Computed values

intermetallic Re₂NiAl₂ (I4/mmm, No. 139); r2SCAN meta-GGA; −ΔE for reaction with Mg(s) 0.00 eV atom⁻¹